Simulation summary

DFT (r2SCAN) predicts that W4Rh5Zn (P4/mmm) has an interband ε2 (3 eV) of 22 and an interband ε2 (5 eV) of 13.

DFT (r2SCAN) gives CaAgZn (Pnma) an interband ε2 (3 eV) of 4.5 and an interband ε2 (5 eV) of 3.3.

DFT (r2SCAN) gives MgNb$_{5}$Ru$_{6}$ (Immm) an interband ε2 (3 eV) of 28 and an interband ε2 (5 eV) of 14.

DFT (r2SCAN) gives LaNi2Sb2 (P4/nmm) an interband ε2 (0.5 eV) of 55, an interband ε2 (0.75 eV) of 41, an interband ε2 (1 eV) of 23, an interband ε2 (1.25 eV) of 17, an interband ε2 (1.5 eV) of 19 and an interband ε2 (2 eV) of 16.

DFT (r2SCAN) predicts that Sr$_{3}$Cu$_{2}$Ge$_{4}$ (C2/m) has an interband ε2 (3 eV) of 10 and an interband ε2 (5 eV) of 6.2.

DFT (r2SCAN) gives Hf$_{5}$Ge$_{3}$B (P6$_{3}$/mcm) an interband ε2 (3 eV) of 16 and an interband ε2 (5 eV) of 11.

DFT (r2SCAN) gives Y$_{2}$NiZn$_{7}$ (P-4m2) an interband ε2 (3 eV) of 6.9 and an interband ε2 (5 eV) of 7.5.

DFT (r2SCAN) predicts that YSc$_{4}$Al$_{2}$ (R-3m) has an interband ε2 (3 eV) of 12 and an interband ε2 (5 eV) of 6.0.

DFT (r2SCAN) gives SrGaSn2 (C2/c) an interband ε2 (0.5 eV) of 48, an interband ε2 (0.75 eV) of 32, an interband ε2 (1 eV) of 31, an interband ε2 (1.25 eV) of 32, an interband ε2 (1.5 eV) of 34 and an interband ε2 (2 eV) of 27.

r2SCAN+rVV10 predicts that Pr$_{3}$TiSb$_{5}$ (P6$_{3}$/mcm) has an interband ε2 (0.5 eV) of 26, an interband ε2 (0.75 eV) of 29, an interband ε2 (1 eV) of 20, an interband ε2 (1.25 eV) of 18, an interband ε2 (1.5 eV) of 23 and an interband ε2 (2 eV) of 22.

r2SCAN+rVV10 predicts that LaAlBi$_{2}$ (P6/mmm) has an interband ε2 (3 eV) of 18 and an interband ε2 (5 eV) of 8.2.

r2SCAN+rVV10 predicts that CsKHg$_{2}$Sb$_{2}$ (P-3m1) has an interband ε2 (0.5 eV) of 11, an interband ε2 (0.75 eV) of 9.3, an interband ε2 (1 eV) of 8.1, an interband ε2 (1.25 eV) of 6.3, an interband ε2 (1.5 eV) of 5.5 and an interband ε2 (2 eV) of 9.5.

DFT (r2SCAN) gives Mg14ZrNi (P-6m2) an interband ε2 (3 eV) of 9.5 and an interband ε2 (5 eV) of 2.0.

DFT (r2SCAN) gives Ca$_{5}$In$_{2}$Sn (I4/mcm) an interband ε2 (3 eV) of 4.7 and an interband ε2 (5 eV) of 5.0.

DFT (r2SCAN) predicts that Zr4CO (Pnc2) has an interband ε2 (3 eV) of 12 and an interband ε2 (5 eV) of 8.4.

DFT (r2SCAN) predicts that Sc$_{4}$Ag$_{3}$Au (P4/mmm) has an interband ε2 (3 eV) of 7.9 and an interband ε2 (5 eV) of 6.5.

DFT (r2SCAN) gives La$_{3}$Ru$_{2}$In$_{3}$ (C2/m) an interband ε2 (0.5 eV) of 66, an interband ε2 (0.75 eV) of 49, an interband ε2 (1 eV) of 33, an interband ε2 (1.25 eV) of 27, an interband ε2 (1.5 eV) of 22 and an interband ε2 (2 eV) of 20.

r2SCAN+rVV10 predicts that InSnBi$_{2}$ (P4/mmm) has an interband ε2 (0.5 eV) of 124, an interband ε2 (0.75 eV) of 62, an interband ε2 (1 eV) of 39, an interband ε2 (1.25 eV) of 39, an interband ε2 (1.5 eV) of 35 and an interband ε2 (2 eV) of 24.

r2SCAN+rVV10 predicts that Ca2PdIn (R3m) has an interband ε2 (0.5 eV) of 31, an interband ε2 (0.75 eV) of 66, an interband ε2 (1 eV) of 33, an interband ε2 (1.25 eV) of 18, an interband ε2 (1.5 eV) of 11 and an interband ε2 (2 eV) of 7.7.

DFT (r2SCAN) gives CuAgAl$_{2}$ (P4/mmm) an interband ε2 (3 eV) of 11 and an interband ε2 (5 eV) of 4.8.

DFT (r2SCAN) predicts that Co$_{2}$Al (Cmmm) has an interband ε2 (3 eV) of 11 and an interband ε2 (5 eV) of 6.7.

DFT (r2SCAN) predicts that Mg$_{6}$CuIn (I4/mmm) has an interband ε2 (0.5 eV) of 103, an interband ε2 (0.75 eV) of 86, an interband ε2 (1 eV) of 51, an interband ε2 (1.25 eV) of 27, an interband ε2 (1.5 eV) of 27 and an interband ε2 (2 eV) of 13.

DFT (r2SCAN) predicts that Mn$_{3}$Co (Immm) has an interband ε2 (0.5 eV) of 40, an interband ε2 (0.75 eV) of 27, an interband ε2 (1 eV) of 24, an interband ε2 (1.25 eV) of 26, an interband ε2 (1.5 eV) of 24 and an interband ε2 (2 eV) of 24.

DFT (r2SCAN) gives Ti$_{8}$C$_{3}$As$_{2}$N$_{3}$ (P-3m1) an interband ε2 (0.5 eV) of 90, an interband ε2 (0.75 eV) of 58, an interband ε2 (1 eV) of 48, an interband ε2 (1.25 eV) of 40, an interband ε2 (1.5 eV) of 27 and an interband ε2 (2 eV) of 17.

DFT (r2SCAN) predicts that LaAgAsO (P4/nmm) has an interband ε2 (0.5 eV) of 23, an interband ε2 (0.75 eV) of 24, an interband ε2 (1 eV) of 5.0, an interband ε2 (1.25 eV) of 2.1, an interband ε2 (1.5 eV) of 1.7 and an interband ε2 (2 eV) of 1.6.

DFT (r2SCAN) predicts that ScAgIn (P-6m2) has an interband ε2 (0.5 eV) of 11, an interband ε2 (0.75 eV) of 7.1, an interband ε2 (1 eV) of 16, an interband ε2 (1.25 eV) of 23, an interband ε2 (1.5 eV) of 36 and an interband ε2 (2 eV) of 15.

DFT (r2SCAN) predicts that Y2Pd4GaSi3 (P-4m2) has an interband ε2 (3 eV) of 6.2 and an interband ε2 (5 eV) of 7.4.

DFT (r2SCAN) predicts that Ta$_{5}$Nb$_{6}$Pt (Immm) has an interband ε2 (0.5 eV) of 93, an interband ε2 (0.75 eV) of 64, an interband ε2 (1 eV) of 48, an interband ε2 (1.25 eV) of 39, an interband ε2 (1.5 eV) of 30 and an interband ε2 (2 eV) of 22.

DFT (r2SCAN) predicts that CoNi$_{2}$ (I4$_{1}$/amd) has an interband ε2 (3 eV) of 13 and an interband ε2 (5 eV) of 3.8.

DFT (r2SCAN) gives SrSc2Pt3 (P4/mmm) an interband ε2 (0.5 eV) of 47, an interband ε2 (0.75 eV) of 19, an interband ε2 (1 eV) of 17, an interband ε2 (1.25 eV) of 21, an interband ε2 (1.5 eV) of 18 and an interband ε2 (2 eV) of 12.

DFT (r2SCAN) predicts that Ta$_{2}$Ru$_{3}$Pd$_{3}$ (Pmmm) has an interband ε2 (0.5 eV) of 56, an interband ε2 (0.75 eV) of 44, an interband ε2 (1 eV) of 34, an interband ε2 (1.25 eV) of 31, an interband ε2 (1.5 eV) of 31 and an interband ε2 (2 eV) of 40.

DFT (r2SCAN) predicts that MgPdPt (Pm) has an interband ε2 (0.5 eV) of 58, an interband ε2 (0.75 eV) of 51, an interband ε2 (1 eV) of 36, an interband ε2 (1.25 eV) of 29, an interband ε2 (1.5 eV) of 25 and an interband ε2 (2 eV) of 15.